formula & system & theory & remark & result \\
\hline
amorphous In2O3 & O atom (neighbours In at 2.15 Å (which has 5 O), In at 2.16 Å (6 O), In at 2.25 Å (4 O), In at 2.34 Å (5 O); 2.33 Å from the defect) at an O vacancy (charge 0; the missing O was bonded to 4 In; nearest metals In at 1.7 Å, In at 2.2 Å, In at 2.3 Å, In at 2.6 Å and In at 3.8 Å), 1 eV broadening, energy scale calibrated to ZnO's measured peak & LAK with a full core hole on r2SCAN geometries & such values missed their lab check; a learned potential made the glass; it may ionize in a larger cell; includes a lasting rearrangement of the glass & O K-edge XANES onset energy at σ = 0.25 Mb 531.01 eV; normalized first moment of the O K-edge XAS spectrum over 528–548 eV 537.85 eV; E_peak (O K-edge XAS, peak 1 of 2) 533.8 eV; O K-edge absorption peak energy (2nd of 2 peaks) 539.4 eV \\
amorphous Ga2O3 & O atom (neighbours Ga at 1.79 Å (which has 4 O), Ga at 1.86 Å (5 O), Ga at 1.95 Å (5 O)), undefected host, quenched structure no. 8, broadening width 1 eV, energies corrected to reproduce the experimental peak in ZnO & LAK with a full core hole on r2SCAN geometries & such values missed their lab check; a learned potential made the glass & O K-edge XANES onset energy at σ = 0.25 Mb 532.87 eV; normalized first moment of the O K-edge XAS spectrum over 528–548 eV 538.98 eV; E_peak (O K-edge XAS, peak 1 of 3) 534.5 eV; O K-edge absorption peak energy (2nd of 3 peaks) 536.2 eV; O K-edge XANES peak position (peak 3 of 3) 540.5 eV \\